InGaZnO₄ in a low-density amorphous state at 4.75 g/cm³, O atom (bonded to 1 In, 1 Ga and 1 Zn at 1.83 to 2.04 Å), defect-free, quenched sample 2 by LAK on r2SCAN geometries (remark: such values missed their lab check; a learned potential made the glass) => quadrupole coupling C_Q of ¹⁷O 4.93 MHz